Calculated properties

* PdMg₁₁Ca in C2/m, #12, point defect Cd_Mg (next to 10 Mg), 4.55% Cd: r²SCAN average DOS within approximately ±0.4 eV of the Fermi level 0.446 states/eV per atom